According to GGA-PBE, a neutral vacancy on the Te sublattice (VTe) (site 6 of 6) in a sheet of ScInSb2Te6 (20-atom cell) has a theoretical HOMO-LUMO energy gap ΔEHL of 0.000 eV. According to r²SCAN, a neutral vacancy on the Ge sublattice (VGe) (next to 2 Ge and 2 Si) in Si5Ge4Sn (#44) (50-atom cell) has a theoretical HOMO-LUMO energy gap ΔEHL of 0.000 eV. According to GGA-PBE, In6AlAs7 (#1) has a theoretical HOMO-LUMO energy gap ΔEHL of 0.032 eV. At the HSE06@PBE level, a neutral N self-interstitial (N_i) in Li16Nb2N8O (#148) (27-atom cell) shows a theoretical HOMO-LUMO energy gap ΔEHL of 1.945 eV, a total spin moment per cell of 1 μB and a highest spin moment of any atom of 0.166 μB.